r2SCAN shifted to the HSE06 gap gives K$_{3}$Rh(C$_{2}$O$_{4}$)$_{2}$Cl$_{2}$·4H$_{2}$O (C2/m, no. 12) a long-wavelength refractive index of 1.64, an electronic part of the relative permittivity (ε$_{el}$) of 2.69, an index of refraction n for 589 nm light of 1.67, a static electronic birefringence of 0.189, an optical birefringence at 589 nm of 0.213 and a ν$_{d}$ of 32.
r2SCAN+rVV10 shifted to the HSE06 gap predicts that GaGeSbSe (P3m1) has a long-wavelength refractive index of 3.36, an electronic part of the relative permittivity (ε$_{el}$) of 11.3, an index of refraction n for 589 nm light of 3.97, a static electronic birefringence of 0.011, an optical birefringence at 589 nm of 0.018 and a photon energy at which the direct absorption coefficient reaches 1 μm⁻¹ of 0.72 eV.
r2SCAN shifted to the HSE06 gap predicts that Cs$_{2}$Sr$_{2}$NpO$_{6}$ (C2/m, no. 12) has a long-wavelength refractive index of 1.78, an electronic part of the relative permittivity (ε$_{el}$) of 3.16, an index of refraction n for 589 nm light of 1.81, a static electronic birefringence of 0.060, an optical birefringence at 589 nm of 0.064 and a ν$_{d}$ of 38.
r2SCAN shifted to the HSE06 gap predicts that PbHBrF$_{2}$ (P2$_{1}$/m, no. 11) has a long-wavelength refractive index of 2.01, an electronic part of the relative permittivity (ε$_{el}$) of 4.04, an index of refraction n for 589 nm light of 2.07, a static electronic birefringence of 0.191, an optical birefringence at 589 nm of 0.224 and a ν$_{d}$ of 22.
r2SCAN shifted to the HSE06 gap predicts that Fr2KPbF6 (Fm-3m) has a long-wavelength refractive index of 1.66, an electronic part of the relative permittivity (ε$_{el}$) of 2.75, an index of refraction n for 589 nm light of 1.56, a photon energy at which the direct absorption coefficient reaches 1 μm⁻¹ of 1.54 eV, a calculated blueshift of the absorption onset from the bandgap of 0.14 eV and a photon energy at which the direct absorption coefficient reaches 10 μm⁻¹ of 1.54 eV.
r2SCAN shifted to the HSE06 gap predicts that TlBa$_{2}$TaO$_{6}$ (I4/m, no. 87) has a long-wavelength refractive index of 2.11, an electronic part of the relative permittivity (ε$_{el}$) of 4.46, an index of refraction n for 589 nm light of 2.17, a static electronic birefringence of 0.008, an optical birefringence at 589 nm of 0.009 and a ν$_{d}$ of 27.
r2SCAN shifted to the HSE06 gap gives TlCu(SeO$_{4}$)(OH) (P2$_{1}$/m, no. 11) a long-wavelength refractive index of 1.84, an electronic part of the relative permittivity (ε$_{el}$) of 3.40, an index of refraction n for 589 nm light of 1.88, a static electronic birefringence of 0.072, an optical birefringence at 589 nm of 0.083 and a ν$_{d}$ of 35.
r2SCAN+U shifted to the HSE06 gap gives NiV$_{3}$O$_{8}$ (C2, no. 5) a long-wavelength refractive index of 1.90, an electronic part of the relative permittivity (ε$_{el}$) of 3.62, an index of refraction n for 589 nm light of 2.06, a static electronic birefringence of 0.058, an optical birefringence at 589 nm of 0.080 and a photon energy at which the direct absorption coefficient reaches 1 μm⁻¹ of 2.39 eV.
r2SCAN+rVV10 shifted to the HSE06 gap predicts that phenanthrene (C$_{14}$H$_{10}$) has a long-wavelength refractive index of 1.94, an electronic part of the relative permittivity (ε$_{el}$) of 3.78, an index of refraction n for 589 nm light of 2.05, a static electronic birefringence of 0.586, an optical birefringence at 589 nm of 0.725 and a ν$_{d}$ of 11.
r2SCAN shifted to the HSE06 gap gives BiInF$_{6}$ (R$\bar{3}$, no. 148) a long-wavelength refractive index of 1.58, an electronic part of the relative permittivity (ε$_{el}$) of 2.49, an index of refraction n for 589 nm light of 1.60, a static electronic birefringence of 0.012, an optical birefringence at 589 nm of 0.013 and a ν$_{d}$ of 42.
r2SCAN+rVV10 shifted to the HSE06 gap gives Ca$_{4}$As$_{2}$Se (Fd$\bar{3}$m, no. 227) a long-wavelength refractive index of 2.33, an electronic part of the relative permittivity (ε$_{el}$) of 5.43, an index of refraction n for 589 nm light of 2.58, a photon energy at which the direct absorption coefficient reaches 1 μm⁻¹ of 2.83 eV, a calculated blueshift of the absorption onset from the bandgap of 1.11 eV and a photon energy at which the direct absorption coefficient reaches 10 μm⁻¹ of 2.97 eV.
r2SCAN+U shifted to the HSE06 gap predicts that FeHP$_{2}$O$_{7}$ (P2$_{1}$/c, no. 14) has a long-wavelength refractive index of 1.70, an electronic part of the relative permittivity (ε$_{el}$) of 2.88, an index of refraction n for 589 nm light of 1.73, a static electronic birefringence of 0.019, an optical birefringence at 589 nm of 0.025 and a ν$_{d}$ of 27.